| crystal | symmetry | system | method | remark | E$_f$ [eV] |
|---|---|---|---|---|---|
| YSi$_2$TaO$_8$ | I$\bar{4}$m2, tetragonal | neutral vacancy on the Si sublattice (V$_{Si}$) (site 2 of 2), 36-atom host supercell, chemical potentials taken from the elemental phases | r2SCAN | doubtful | 11.76 |
| WN | P3m1, trigonal | neutral vacancy on the N sublattice (V$_{N}$), (0001) biaxial strain ε = +1%, 36-atom cell, W-rich limit | PBEsol | - | -0.56 |
| Si$_2$CGe | R3m, rhombohedral | neutral vacancy on the Ge sublattice (V$_{Ge}$), 28-atom host supercell, chemical potentials taken from the elemental phases | PBEsol | doubtful | -2.28 |
| MgZn$_2$O$_3$ | Pmm2, orthorhombic | neutral vacancy on the O sublattice (V$_{O}$) (site 2 of 4), 24-atom host supercell, chemical potentials taken from the elemental phases | PBEsol | - | 4.30 |
| GeSiO$_4$ | Cmmm, orthorhombic | neutral vacancy on the Ge sublattice (V$_{Ge}$), 24-atom host supercell, chemical potentials taken from the elemental phases | MACE-MPA-0 (machine-learned potential) | - | 10.10 |
| cubic In$_2$Ge$_2$O$_7$ | - | neutral Cu at an interstitial site (Cu$_{i}$), 44-atom host supercell, chemical potentials taken from the elemental phases | revPBE+D3(BJ) | doubtful: it includes the strain energy of another functional's geometry | 4.70 |
| HfZr$_2$N$_3$ | P$\bar{3}$m1, trigonal | neutral vacancy on the N sublattice (V$_{N}$) (next to 3 Hf and 3 Zr), 24-atom host supercell, chemical potentials taken from the elemental phases | AM05 | doubtful: it includes the strain energy of another functional's geometry | 3.84 |
| MgTaNbO$_6$ | P4$_2$nm, tetragonal | neutral Ta-on-Nb antisite defect (Ta$_{Nb}$), 36-atom host supercell, chemical potentials taken from the elemental phases | PBEsol | - | -0.61 |
| TaNbC | P3m1, trigonal | neutral Ta self-interstitial (Ta$_{i}$), 27-atom host supercell, chemical potentials taken from the elemental phases | PBEsol | - | 6.96 |
| Ga$_3$PO$_7$ | R3m, rhombohedral | neutral Li at an interstitial site (Li$_{i}$), 33-atom host supercell, chemical potentials taken from the elemental phases | SevenNet-l3i5 (machine-learned potential) | - | -0.55 |
| WZ AlAs | - | neutral vacancy on the As sublattice (V$_{As}$), in the aluminum-rich limit, using a cell of 36 atoms | PBE+D3(BJ) | doubtful: it includes the strain energy of another functional's geometry | 3.11 |
| ordered In$_{0.25}$Ga$_{0.25}$Al$_{0.5}$N | P222$_{1}$ | neutral aluminum monovacancy ($\mathrm{V_{Al}}$) (site 2 of 2), 32-atom cell, from the pure elements | PET-OMat-S+D3(BJ) (machine-learned potential) | - | 9.42 |
| SnGeSi2O8 | Cmm2 | neutral Ge-on-Si antisite (site 1 of 2), 24-atom cell, from the pure elements | MACE-MPA-0 (machine-learned potential) | - | 2.81 |
| LiNiP2O7 | C2 | neutral Li-on-P antisite, 33-atom cell, from the pure elements | r2SCAN | - | 8.36 |
| HfTiSe4 | P-3m1 | neutral Ti vacancy, 24-atom cell, from the pure elements | r2SCAN+D3(BJ) | - | 6.64 |
| CrMnB2 | Amm2 | neutral Cr vacancy, 24-atom cell, from the pure elements | PET-OMat-S (machine-learned potential) | - | 2.59 |
| NaLiNb$_2$O$_6$ | R3, rhombohedral | neutral Li-on-Nb antisite defect (Li$_{Nb}$) (site 1 of 2), 40-atom host supercell, chemical potentials taken from the elemental phases | PBEsol | - | 12.25 |
| ZrBr$_3$ | P6$_3$/mcm, hexagonal | neutral vacancy on the Zr sublattice (V$_{Zr}$), in the zirconium-rich limit, using a cell of 24 atoms | LDA | - | 1.81 |
| ZnSiO$_3$ | Cm, monoclinic | neutral Si-on-Zn antisite defect (Si$_{Zn}$) (site 2 of 2), 30-atom host supercell, chemical potentials taken from the elemental phases | PBE | doubtful: it includes the strain energy of another functional's geometry | -1.14 |
| FeNiSi4 | R-3m | neutral Si vacancy (4-fold site), 24-atom cell, from the pure elements | PBE | - | 2.08 |
| Co$_3$NiSi$_8$ | Pm$\bar{3}$m, cubic | neutral Ni-on-Co antisite defect (Ni$_{Co}$), 24-atom host supercell, chemical potentials taken from the elemental phases | rSCAN | doubtful: it includes the strain energy of another functional's geometry | -0.03 |
| D022 TiAl$_3$ | - | neutral vacancy on the Ti sublattice (V$_{Ti}$), in the aluminum-rich limit, using a cell of 36 atoms | r2SCAN | - | 0.94 |
| SiGe5N8 | I-4 | neutral Si-on-Ge antisite (site 1 of 2), 28-atom cell, from the pure elements | optB86b-vdW | doubtful: it includes the strain energy of another functional's geometry | -2.33 |
| LaAuAl$_3$ | I4mm, tetragonal | neutral N at an interstitial site (N$_{i}$), 25-atom host supercell, chemical potentials taken from the elemental phases | PET-OMAD-S (machine-learned potential) | - | -1.38 |
| Ga8TeSe7 | P3m1 | neutral Se vacancy (site 1 of 7), 48-atom cell, from the pure elements | SevenNet-0+D3(BJ) (machine-learned potential) | - | 2.38 |
| GeSi$_5$N$_8$ | I$\bar{4}$, tetragonal | neutral vacancy on the Si sublattice (V$_{Si}$) (site 1 of 2), 28-atom host supercell, chemical potentials taken from the elemental phases | SevenNet-l3i5 (machine-learned potential) | - | 9.84 |
| Nb$_2$Se$_3$Te | P3m1, trigonal | neutral Te-on-Se antisite defect (Te$_{Se}$) (site 2 of 3), in-plane strain: +1% biaxial, plane: (0001), cell size: 24 atoms, μ$_i$ = μ$_i$(pure element) | optB88-vdW | doubtful: it includes the strain energy of another functional's geometry | 0.80 |
| HfSTe | - | neutral vacancy on the Hf sublattice (V$_{Hf}$) in a sheet, 36-atom host supercell, chemical potentials taken from the elemental phases | PET-MAD-S 1.6 (machine-learned potential) | - | 5.41 |
| Ti$_2$MoNi | Fm$\bar{3}$m, cubic | neutral Ti-on-Mo antisite defect (Ti$_{Mo}$), 32-atom host supercell, chemical potentials taken from the elemental phases | PBEsol | - | 0.88 |
| RbO$_3$Cl | R3m, rhombohedral | neutral vacancy on the Cl sublattice (V$_{Cl}$), 35-atom host supercell, chemical potentials taken from the elemental phases | PBEsol+D3(BJ) | doubtful: it includes the strain energy of another functional's geometry | 1.37 |
| Ti6BSi2 | P-62m | neutral Ti vacancy (11-fold site), 27-atom cell, from the pure elements | LAK | doubtful: it includes the strain energy of another functional's geometry | 3.93 |
| Cu$_2$GaAlO$_4$ | P$\bar{3}$m1, trigonal | neutral vacancy on the Cu sublattice (V$_{Cu}$), 32-atom host supercell, chemical potentials taken from the elemental phases | AM05 | doubtful: it includes the strain energy of another functional's geometry | 1.23 |